Ga3AlP4 (P3m1), on the lattice of Ga3AlAs4 | GLLB-SC | hole mass (harmonic mean over directions): 0.276 m_e